According to PBEsol+DMFT, Ba<sub>3</sub>FeRuZnO<sub>9</sub> [#156] (remark: not the ground state) has a maximum long-time d-shell magnetic moment in the paramagnetic phase of 3.041 μB and a max. instantaneous d moment of 3.286 μB.

According to PBEsol+DMFT, HfNb<sub>2</sub>TiO<sub>8</sub> [#35] has a maximum long-time d-shell magnetic moment in the paramagnetic phase of 0.855 μB, a max. instantaneous d moment of 1.452 μB and a mass enhancement m*/m of 2.629.